First-principles data

When ZnCdCaSb<sub>2</sub> (P3m1, #156) (temperature: 300, bands: hse06, carriers: electrons, doping: 19) is calculated with strained cells' levels (r²SCAN, without spin-orbit coupling), the electron DP constant is 5.9 eV.
We ran rev-vdW-DF2 on InBiTe (Pnma, #62) and found that its E<sub>f</sub> is -0.18 eV per atom.